{"compound": "Gd-doped monoclinic Hf0.5Zr0.5O2 (P21/c) with Gd on 6.25% of cation sites and charge-compensating vacancies on 1.56% of O sites", "system": "polar-phase (001) in-plane lattice, ε∥ = +1%, this phase in its lowest-energy epitaxial orientation, single quasirandom Hf15Zr15Gd2O63 supercell", "method": "r2SCAN+rVV10", "mean qB(Gd) [e]": 2.20, "mean qB(Hf) [e]": 2.72, "mean qB(Zr) [e]": 2.68, "mean qB(O) [e]": -1.35}
{"compound": "tetragonal (P42/nmc) phase of HfO2 doped with Gd on 6.25% of cation sites, with 1.56% of the O sites vacant for charge compensation", "system": "polar-phase (111) in-plane lattice, ε∥ = -1%, this phase in its lowest-energy epitaxial orientation, single quasirandom Hf30Gd2O63 supercell", "method": "r2SCAN+rVV10", "remark": "the tetragonal cell is distorted, and is tetragonal only on average", "mean qB(Gd) [e]": 2.22, "mean qB(Hf) [e]": 2.73, "mean qB(O) [e]": -1.37}